DFT results

When Nb migration by the vacancy mechanism in Ti5Si3 (P63/mcm) (on Ti's site, paired with a vacancy of Ti) is calculated with DFT (r2SCAN), the magnetic moment of Nb (in the lowest state) is 0 μB, the relaxation volume (in the lowest state) is -2.9 Å³, the shortest Nb-Ti distance (in the lowest state) is 2.56 Å and the shortest Nb-Si distance (in the lowest state) is 2.63 Å.